aqueous SiH3-GeH3 + NH2O⁻ reaction (Si–Ge cleavage, SiGe cluster model), 3 additional explicit H₂O, etchant at 1 mol L⁻¹, associative reaction path by PBE0-D3(BJ)/SMD//B3LYP-D4 (remark: this method missed its lab check; no saddle was found, so a constrained structure stands in for it) -> Gibbs free energy change ΔG on going from the separated reactants to the second TS (Si–Ge scission) at 25 °C 25.7 kJ/mol
zinc-blende SiGe [F-43m], Mn on Si's site, an ordered alloy, charge -1, spin 2, about Cs symmetry, nucleus: Mn with 4 Ge at 2.46 to 2.52 Å, part of the defect and with the most spin by PBEsol on HSE06 geometries (remark: not checked against measurements; may be spin-contaminated) -> e²Qq/h (⁵⁵Mn) 46.8 MHz
Fe at the Σ5 (310)[001] symmetric tilt grain boundary in fcc Cu, one solute atom per 0.81 nm² by RPBE (remark: the same calculation in r2SCAN missed its lab check) -> impurity segregation energy from substitutional solution in bulk copper, energetically most favourable site (negative if bound) -0.11 eV
hydroxylated α-cristobalite SiO2(101) (single silanols, 4.9 OH/nm²), reaction O-H* + Nb(OEt)5 → O-Nb(OEt)4* + EtOH (first ligand exchange), simulation box cross-sectional area: 1.63 nm2 by r2SCAN+rVV10 -> ZPVE correction to ΔE‡ referenced to the adsorbed reactants -0.08 eV, ZPE(TS) − ZPE(separated reactants) -0.08 eV, vibrational zero-point contribution to the adsorption energy ΔE_ads in the pre-reaction complex 0.00 eV, ZPE(separated products) − ZPE(separated reactants) 0.00 eV
clean W(110) single-crystal surface, ordered monolayer of the alcohol C10H5F17O (R-OH → RO* + ½ H2, R = 1H,1H,2H,2H-perfluorodecyl), Γ = 2.83 molecules nm⁻², 1/cell by BEEF-vdW on rev-vdW-DF2 geometries (remark: not checked against measurements) -> reaction energy per molecule relative to the uncoated surface and gas-phase molecules (negative = favorable) -2.16 eV, Φ_bare 5.07 eV
amorphous In-Zn oxide (In:Zn = 5:1), O atom (bonded to 4 In; 3.56 Å from the defect) at interstitial H (charge -1; as a hydroxyl; nearest metals Zn at 2.4 Å, In at 2.6 Å, In at 2.6 Å, In at 2.7 Å and In at 2.9 Å) by HSE06 on r2SCAN geometries (remark: such values missed their lab check; a learned potential made the glass; metals trap two of the electrons, and in HSE06 such forms are almost never as stable as charge +1; includes a lasting rearrangement of the glass) -> NQCC C_Q for ¹⁷O -2.48 MHz
Cu3Al [Pmmn, no. 59], freestanding NW (wire axis ∥ [001], D = 0.74 nm), repeat unit Al4Cu12 (16 atoms), axes chosen so that a is shorter than b by PBEsol on rescaled r2SCAN geometries (remark: this method missed its lab check on elements' work functions) -> work function 4.55 eV
cubic Y2O3 [Ia-3], Ni on Y's site, charge -1, spin 1, on the Y site with 6 O at a mean 2.28 Å, about S6 symmetry, nucleus: Ni with 6 O at 2.24 Å, part of the defect and with the most spin by r2SCAN on HSE06 geometries (remark: not checked against measurements) -> CQ(⁶¹Ni) -2.57 MHz
HfO2 on the In-terminated (001) face of InP, interstitial H (charge +1; at the interface; nearest its centre are H at 0.0 Å, O at 1.0 Å and In at 2.6 Å) in a stack by PBEsol on HSE06 geometries (remark: atoms' shifts narrowly missed their lab check; one small model of the interface) -> defect-induced P 2p core-level binding-energy shift without final-state effects, for an individual atom 3.0 Å from the defect centre 0.14 eV, defect-induced O 1s core-level binding-energy shift without final-state effects, for an individual atom 3.2 Å from the defect centre 0.21 eV, defect-induced In 3d core-level binding-energy shift without final-state effects, for an individual atom 3.2 Å from the defect centre 0.14 eV, defect-induced O 1s core-level binding-energy shift without final-state effects, for an individual atom 3.3 Å from the defect centre 0.33 eV, defect-induced O 1s core-level binding-energy shift without final-state effects, for an individual atom 3.6 Å from the defect centre 0.19 eV, mean initial-state In 3d core-level shift (CLS) in binding energy due to the defect for 2 atoms at 3.7 Å from its centre 0.17 eV
MgF2 [P42/mnm], rutile-type structure, in shear on (010) along [001], other stresses relaxed by r2SCAN meta-GGA -> stored elastic energy under 1.4% shear deformation 0.4 meV atom⁻¹, stored elastic energy under 3.5% shear deformation 2.4 meV atom⁻¹, stored elastic energy under 7% shear deformation 9.5 meV atom⁻¹, stored elastic energy under 10.5% shear deformation 21.3 meV atom⁻¹, stored elastic energy under 14% shear deformation 37.4 meV atom⁻¹, stored elastic energy under 17.5% shear deformation 57.6 meV atom⁻¹
β-Ga2O3 [C2/m], F on O's site next to a vacancy of Ga, charge -1, spin 1/2, on the Ga site with 4 O at a mean 1.84 Å and the O site with 3 Ga at a mean 1.91 Å, about Cs symmetry, nucleus: F with 2 Ga at 1.95 to 1.96 Å, part of the defect, 7.44 Å from the atom with the most spin by HSE06 hybrid DFT -> integrated spin magnetization in the atom's Voronoi volume 0.000 electrons
hydroxylated monoclinic HfO2(-111) with terminal and bridging OH densities of 2.3 and 2.3 nm⁻² respectively, band of the antisymmetric C-H stretch of CH2 bonded to C and Ga (mixed with the antisymmetric C-H stretch of CH3 bonded to C; one mode per cell) at the reacting site after the step O-H* + GaEt3 → O-GaEt2* + C2H6, computational cell 1.3 nm² in area by rev-vdW-DF2 (remark: such values missed their lab check in r2SCAN+rVV10; the product may have lower forms) -> harmonic vibrational wavenumber ν̃ 2963 cm^-1